Simulation summary

| Formula | Space group | System | experiment | Theory | Result |
|---|---|---|---|---|---|
| rhombohedral magnesium cadmium zinc selenide MgCd2ZnSe4 | R3m, no. 160 | constrained to the MgCd2ZnS4 lattice | - | hybrid DFT (HSE06) | calculated band gap 2.34 eV |
| SC16 copper(I) bromide | - | pressure: 6 GPa | CuBr (zinc blende, F-43m) at ambient pressure: band gap 3.05 eV (298 K) | DFT (PBEsol) | calculated band gap 0.27 eV |
| orthorhombic titanium cobalt nickel silicide Ti3Co2NiSi3 | Amm2, no. 38 | +0.75% equibiaxial strain in (001) | - | SevenNet-l3i5 (machine-learned potential) | energy relative to the unstrained cell 1.181 meV/atom; mean in-plane stress, positive in tension 1.920 GPa |
| trigonal MgPb5Se3Te3 | P3m1, no. 156 | - | - | PBE+D3(BJ) | electron effective mass 0.35 m_e |